Calculated properties

According to PBE, NiPtIr2Ge4 in #6 has a Ge-site bond length averaged over the 8 nearest neighbours of 2.655 Å. According to PBE, LaAu3GeAl in #10 has a Ge-site bond length averaged over the 8 nearest neighbours of 2.843 Å.